{"formula": "HfZrO4", "sg": "Pc", "case": "Y on Zr's site next to a vacancy of O, on the O site with 1 Hf + 2 Zr neighbours at a mean 2.11 Å, net spin 1 μB at charge -2 and 0 μB at charge -3", "xc": "r²SCAN", "remark": "one charge is never the lowest (negative U); the pair isn't bound at some charges; such energies were too low in their lab check", "optical ionization energy (vertical) for electron detrapping from charge -3 [eV]": 0.88}
{"formula": "C diffusion along the coincidence interface of Ir(111) with TiN(001)", "case": "domain-matched at 16:11 surface unit cells, 4.3° twist, TiN carrying strains of 3.6% and 0.3%", "xc": "GGA-PBEsol", "remark": "the same calculation in r2SCAN missed its lab check; an idealized interface", "activation energy Q for diffusion parallel to [-101], incl. any defect formation [eV]": 2.38, "activation energy Q for diffusion parallel to [1-21], incl. any defect formation [eV]": 2.38, "activation energy difference relative to bulk diffusion, along the easiest direction [eV]": 0.65, "segregation-corrected activation energy difference, Qgb + E_seg − Q_bulk (easiest direction) [eV]": -1.94}
{"formula": "amorphous In-Ga oxide (In:Ga = 1:2)", "case": "Ga atom (bonded to 4 O; 2.33 Å from the defect) at interstitial H (charge +1; as a hydroxyl; nearest metals Ga at 2.3 Å, Ga at 2.7 Å, In at 2.7 Å, Ga at 2.8 Å and Ga at 2.9 Å)", "xc": "r²SCAN", "remark": "not checked against measurements; a learned potential made the glass; includes a lasting rearrangement of the glass; without the cell's charged background, about 0.2 eV higher per unit of positive charge; with the core hole its sign may differ", "initial-state Ga 1s core-level binding energy shift relative to the Ga average in the defect-free film [eV]": 0.13, "initial-state contribution to the Ga 1s binding energy shift, referenced to the same atom with no defect present [eV]": 0.22}
{"formula": "the gas-phase protolysis SiBr4 + H2O2 → SiBr3OOH + HBr", "xc": "ωB97X-D3(BJ)", "ΔS_rxn at 298 K and 1 bar [J/(mol K)]": 5.3, "zero-point energy correction to the reaction enthalpy [kJ/mol]": -9.8}
{"formula": "otherwise Cl-covered Ge(001)-2×1", "case": "reaction CH3* + H* → CH4(g) (recombinative desorption) at the two atoms of one dimer (Ge-CH3 and Sn-H), 2.56 nm² cell", "xc": "r²SCAN+rVV10", "remark": "the surface rearranged as it relaxed", "zero-point vibrational energy correction to the barrier height [eV]": -0.05, "change in the reaction energy on including ZPE, with the products fully separated [eV]": 0.04}
{"formula": "amorphous In-Ga-Zn oxide (In:Ga:Zn = 1:4:1)", "case": "O atom (bonded to 3 Ga; 3.55 Å from the defect) at an O vacancy holding one H (charge +1; as H on metal; the missing O was bonded to 2 Ga and 1 Zn; nearest metals Ga at 1.7 Å, Ga at 2.2 Å, Zn at 2.7 Å, Ga at 2.9 Å and Ga at 3.5 Å)", "xc": "LAK on r²SCAN geometries", "remark": "such values missed their lab check; a learned potential made the glass", "nuclear quadrupole coupling constant C_Q of ¹⁷O [MHz]": 5.58}
{"formula": "gallium nitride (GaN)", "sg": "P6_3mc", "case": "Mn substituting for Ga at an extrinsic stacking fault (ESF) on (0001), q = -1", "xc": "r²SCAN", "magnetic moment of Mn at the site nearest the fault plane [μB]": 4.28, "magnetic moment of Mn far from the fault [μB]": 4.32}
{"formula": "reaction Mo(Cp)* + O* → Mo* + cyclo[CH(O)CHCHCHCH]* on Mo(110)", "xc": "harmonic transition-state theory on optB88-vdW//rev-vdW-DF2", "remark": "the same calculation in rev-vdW-DF2 missed its lab check on barriers; an adsorbate's ring lies on the surface, and has nearly left its metal; the saddle has no imaginary mode on a rigid slab; the saddle is only one stage's, and another may be higher; a lower path, on which other bonds change too, may exist; the barrier may be far too high, as the path may not begin at the reactant's lowest pose; DFT didn't follow the whole path", "log₁₀(k1/s⁻¹), forward step, per site with θ = 1 for each adsorbed reactant, T = 200 °C": -12.1, "log₁₀(k1/s⁻¹), forward step, per site with θ = 1 for each adsorbed reactant, T = 300 °C": -7.9, "log₁₀(k1/s⁻¹), forward step, per site with θ = 1 for each adsorbed reactant, T = 400 °C": -5.0}
{"formula": "Ir interstitial in a-GeSe2", "case": "average of the lowest-energy sites of the cells", "xc": "PBEsol on r²SCAN geometries", "remark": "not checked against measurements; a learned potential made the glass; the guest binds to a flaw of the glass in some cells; inside a band", "(+2/+1) defect level above the top of the valence band [eV]": -0.38}
{"formula": "O-vacancy defect in a-In-Ga-Zn-O of metal composition In:Ga:Zn = 2:3:1 (atomic)", "case": "174-atom supercell, sample 8", "xc": "HISS + transition-state theory with r²SCAN prefactors", "remark": "a learned potential made the glass; not checked against measurements; corrected for the glass's own relaxation", "log₁₀(D / cm² s⁻¹) in charge state +2 at 100 °C": -21.6, "log₁₀(D / cm² s⁻¹) in charge state +2 at 200 °C": -17.0, "log₁₀(D / cm² s⁻¹) in charge state +2 at 300 °C": -14.0, "log₁₀(D / cm² s⁻¹) in charge state +2 at 400 °C": -12.0}
{"formula": "Sn-substituted Pca2₁ Hf0.5Zr0.5O2, 6.25% of cation sites", "case": "(111)-oriented film at 0% epitaxial strain, biaxial, one Hf15Zr15Sn2O64 special quasirandom structure, uniform switching through the t-phase", "xc": "r²SCAN+rVV10", "mean displacement of the anion sublattice relative to the cation sublattice [Å]": 0.561, "average effective charge carried by an anion during switching [e]": -1.95}
{"formula": "amorphous Ga2O3", "case": "Ga atom (bonded to 5 O; to 4 O without the defect; 3.24 Å from the defect) at an O vacancy (charge +2; the missing O was bonded to 3 Ga; nearest metals Ga at 1.9 Å, Ga at 2.2 Å, Ga at 2.9 Å, Ga at 3.0 Å and Ga at 3.2 Å)", "xc": "r²SCAN", "remark": "such values missed their lab check; a learned potential made the glass; includes a lasting rearrangement of the glass", "C_Q(⁷¹Ga) [MHz]": -13.0, "electric-field-gradient (EFG) asymmetry η": 0.83}
{"formula": "bare (100)-oriented copper surface", "case": "surface Cu atom (bonded to 8 Cu, and to O of the adsorbate; 0.1 Å above the adsorbate-free surface's top heavy atom) beside the adsorbed product of the step CoCp(CO)2 → Co(C5H5)(CO)* + CO*, areal coverage of 0.99 per square nanometer", "xc": "PBEsol ΔSCF on r²SCAN+rVV10 geometries", "remark": "its lab check passed, but had no case like this; the product may have lower forms", "BE(Cu 2p3/2) relative to the Fermi edge with single-line experimental calibration [eV]": 932.42, "Cu 2p3/2 CLS relative to the substrate component [eV]": -0.39}
{"formula": "Zn2SnO4 (P4122) with W at 3.1×10²¹ cm⁻³ on 25% of Sn sites", "case": "periodically repeated neutral dopants, lattice constants fixed at the undoped r2SCAN values, no SOC", "xc": "HSE06 on r²SCAN geometries", "remark": "not checked against measurements", "calculated undoped host band gap [eV]": 3.228}
{"formula": "amorphous In-Ga-Zn oxide (In:Ga:Zn = 5:1:6)", "case": "O atom (bonded to 3 In and 1 Zn; 3.84 Å from the defect) at an O vacancy with one H 3.3 Å away (charge -1; as H on metal; the missing O was bonded to 2 In and 2 Zn; the metals nearest to the vacant site are In at 1.6 Å, Zn at 1.8 Å, Zn at 2.0 Å, Zn at 2.3 Å and Zn at 3.6 Å)", "xc": "LAK on r²SCAN geometries", "remark": "such values missed their lab check; a learned potential made the glass; it may ionize in a larger cell; metals trap two of the electrons, and in HSE06 such forms are almost never as stable as charge +1", "nuclear quadrupole coupling constant C_Q of ¹⁷O [MHz]": 1.81}
{"formula": "disilicon dinitride oxide (Si2N2O)", "sg": "Cmc2_1", "case": "Al_Si-Al_Si, charge 0, spin 1, about C1 symmetry, nucleus: N with 2 Si at 1.76 to 1.77 Å and 1 Al at 1.89 Å, 2.91 Å from the atom with the most spin", "xc": "r²SCAN on HSE06 geometries", "remark": "in a test radical the isotropic part was over 25% off the all-electron value", "isotropic hyperfine parameter A_iso of ¹⁴N [MHz]": 17.8, "axial part b of the ¹⁴N hyperfine interaction (A∥ = a_iso + 2b) [MHz]": 14.9}
{"formula": "bare (111)-oriented iridium surface", "case": "surface Ir atom (bonded to 9 Ir, and to C of the adsorbate; 0.1 Å above the adsorbate-free surface's top heavy atom) beside the adsorbed product of the step OMe* → O* + CH3* (earlier: OMe is adsorbed alone), areal coverage of 0.98 per square nanometer", "xc": "r²SCAN+rVV10", "remark": "the product may have lower forms", "smallest bonded Ir–Ir distance [Å]": 2.69, "maximum bond distance r_max(Ir–Ir) [Å]": 2.79, "Ir–C(ads) bond length [Å]": 2.11}
{"formula": "amorphous Ga-Zn oxide (Ga:Zn = 2:1)", "case": "Zn atom (bonded to 4 O; 3.43 Å from the defect) at interstitial H (charge -1; as a hydroxyl; nearest metals Ga at 2.4 Å, Zn at 2.5 Å, Ga at 2.7 Å, Zn at 2.8 Å and Ga at 2.9 Å)", "xc": "r²SCAN", "remark": "not checked against measurements; a learned potential made the glass; metals trap two of the electrons; includes a lasting rearrangement of the glass; without the cell's charged background, about 0.2 eV higher per unit of positive charge; with the core hole its sign may differ", "initial-state Zn 1s core-level binding energy shift relative to the Zn average in the defect-free film [eV]": -0.56, "initial-state contribution to the Zn 1s binding energy shift, referenced to the same atom with no defect present [eV]": -0.22}
{"formula": "polar Pca2₁ phase of HfO2 with 3.12 cat.% Be and compensating vacancies on 1.56% of O sites", "case": "biaxially strained (+2%) (111) film, single Hf31BeO63 SQS, coherent polarization reversal, O-crossing path through Pbcm (cation planes traversed)", "xc": "r²SCAN", "remark": "the same calculation in r2SCAN+rVV10 missed its lab check; real films switch at far lower fields", "theoretical intrinsic coercivity from the steepest slope of the polarization-reversal path, forward [MV/cm]": 20.6, "intrinsic coercive field from the maximum slope of the switching path, backward [MV/cm]": 20.0}
{"formula": "α-cristobalite SiO2(101) slab bearing 4.9 single silanols (≡Si-OH) per square nanometer of surface", "case": "band of the bend of OH bonded to Hf and Si (one mode per cell) at the reacting site before the step O-HfCl3* + H → O-HfCl2* + HCl (earlier: HfCl4 binds at O-H and loses Cl as HCl), A_cell = 1.6 nm²", "xc": "r²SCAN+rVV10", "remark": "not checked against measurements", "IR band intensity per simulation cell (electric field along the surface normal) [km/mol]": 120}
{"formula": "Rh(acac)3 on Rh(211) with 4.5 preadsorbed Si atoms per nm²", "case": "1.78 nm² cell, acac: acetylacetonate", "xc": "RPBE//rev-vdW-DF2", "remark": "the same calculation in rev-vdW-DF2 missed its lab check on clean surfaces", "adsorption energy E_ads (negative = bound) [eV]": 0.94, "change in adsorption energy relative to the clean surface (positive = weaker binding) [eV]": 0.91}
{"formula": "In vacancy near the interface of HfO2 on In-terminated InAs(001)", "case": "3.5 Å into the InAs from interface 2, the lower cation-terminated (001) face of InAs against HfO2, at a site bonded to 4 As", "xc": "HISS", "remark": "one site in one model; a metastable level in HSE06; not converged with the cell's size; the same calculation in HSE06 missed its lab check", "0/-1 CTL relative to the InAs VBM [eV]": 0.41}
{"formula": "silicon-doped Zn2SnO4 (P4122) (Si on 3.12% of Zn sites, 7.7 × 10²⁰ Si atoms per cm³)", "case": "periodic supercell, dopant charge state q = 0, site next to 4 O, undoped r2SCAN cell parameters, site point group 2, SOC not included", "xc": "r²SCAN", "remark": "not checked against measurements; another form is close in energy, and other methods may prefer it", "ΔE on doping of the lowest split VBM level [eV]": -0.089, "VBM spectral weight (lowest split component) [%]": 39, "doping-induced shift of the second-lowest sublevel of the split valence band edge [eV]": 0.031, "VBM spectral weight (second split component from the bottom) [%]": 51}
{"formula": "β-Si3N4(0001) with respective NH2 and NH surface densities of 6.0 and 6.0 nm⁻²", "case": "reaction N-SiH(NMe2)2* + NH2 → N-SiH(NMe2)(NMeCH2)* + NH3 (hydrogen abstraction by a radical; following N-H* + SiH(NMe2)3 → N-SiH(NMe2)2* + HNMe2; the grafted Si is bonded to one NH of the surface), lateral cell size 1.50 nm²", "xc": "r²SCAN+rVV10", "calculated thin-slab band gap with surface states for the starting surface [eV]": 3.73, "calculated band gap of the thin slab at the transition state (surface states included) [eV]": 1.59, "calculated post-reaction bandgap of the thin slab with surface states included and any volatile product desorbed [eV]": 2.17}
{"formula": "In-Ga-O in the amorphous phase (In:Ga at. ratio 3:1)", "case": "In atom (bonded to 5 O and 1 H; to 6 O without the defect; 2.04 Å from the defect) at interstitial H (charge -1; as H on metal; nearest metals In at 1.8 Å, In at 2.0 Å, Ga at 2.9 Å, In at 3.1 Å and In at 3.3 Å)", "xc": "LAK on r²SCAN geometries", "remark": "such values missed their lab check, which had only other elements; a learned potential made the glass; usually not the lowest form at this charge", "¹¹⁵In quadrupolar coupling constant C_Q [MHz]": -258}
{"formula": "bare (111)-oriented platinum surface", "case": "ordered monolayer of the sulfonic acid C6H6O3S (R-SO3H → RSO3* + ½ H2, R = phenyl), areal density 5 nm⁻², 2-molecule supercell", "xc": "BEEF-vdW on rev-vdW-DF2 geometries", "remark": "not checked against measurements; includes a rearrangement of the surface", "monolayer formation energy per molecule from the uncoated substrate and the vapor (negative values favorable) [eV]": -0.16}
{"formula": "GaP", "sg": "F-43m", "case": "interstitial Cu at the Ga core of the 30° Shockley partial, Burgers vector 1/6⟨112⟩, line along ⟨110⟩, glide plane (111), core structure: glide set, with its core atoms paired along the line, one defect per 15.4 Å of line", "xc": "dielectric-dependent r²SCAN hybrid on r²SCAN geometries", "remark": "the same calculation in r2SCAN missed its lab check in Si; includes the potential of a charged line, which depends on the cell", "Eb to the dislocation (q = +1, Eb > 0 attractive) [eV]": 0.72}
{"formula": "ferroelectric orthorhombic (Pca2_1) Hf0.5Zr0.5O2(001) sandwiched between RuAl(110) electrodes under short-circuit conditions", "case": "8 cation planes thick, ordered alloy, CsCl-type RuAl strained to fit the film, abrupt single-domain model, polarization counted from cubic fluorite, with 1/2 O removed for each outermost cation at its top interface, polarized away from the top interface", "xc": "r²SCAN+rVV10", "remark": "not checked against measurements", "out-of-plane polarization at the film center normalized to the bulk value [%]": 106}
{"formula": "c-boron nitride", "case": "Be_B-V_N, charge 0, atom: B with 3 N at 1.53 Å, 1.6 Å from the defect", "xc": "r²SCAN ΔSCF", "remark": "such values missed their lab check, which had only other elements", "B 1s BE shift vs. pristine crystal [eV]": -0.37, "B 1s BE shift due to initial-state effects, relative to the perfect lattice [eV]": 0.49, "final-state relaxation contribution to the B 1s BE shift from the perfect-lattice value [eV]": -0.86}
{"formula": "clean (10-10) surface of wurtzite ZnO", "case": "C atom (in C2H6N; bonded to 3 H and N; one of 2 alike) of the adsorbed product of the step ZrCp(NMe2)3 → Zr(C5H5)(NMe2)2* + NMe2*, areal coverage of 0.75 per square nanometer", "xc": "HSE06 ΔSCF on r²SCAN+rVV10 geometries", "remark": "not checked against measurements; the product may have lower forms", "C 1s XPS peak shift on the binding-energy scale, referenced to the C site bonded to 3 H and N in the gas-phase ZrCp(NMe2)3 precursor [eV]": -0.68}
{"formula": "adsorbate-free 4H-SiC(11-20) surface", "case": "C atom (bonded to 3 H and N; one of 8 alike) of intact adsorbed Hf(NMe2)4, areal coverage of 0.93 per square nanometer", "xc": "PBEsol ΔSCF on r²SCAN+rVV10 geometries", "remark": "its lab check passed, but had no case like this; partly dissociated, with a bond stretched by over 18%", "binding energy Eb of the carbon 1s level with respect to the vacuum level of the surface without adsorbates (calibrated to one measured line) [eV]": 291.44, "C 1s CLS relative to the substrate component [eV]": 3.34}
{"formula": "vanadium (V)", "sg": "Im-3m", "case": "Cl at a vacancy trap site, Cl coordinated by 10 V, vacancy formation energy included, Cl from HCl releasing H2", "xc": "r²SCAN+rVV10 on rescaled r²SCAN geometries", "remark": "not checked against measurements; run without spin, though r2SCAN would give the crystal moments", "energy of solution ΔE_sol (ZPE not included) [eV]": 1.75, "impurity solution energy after r2SCAN zero-point correction [eV]": 1.74}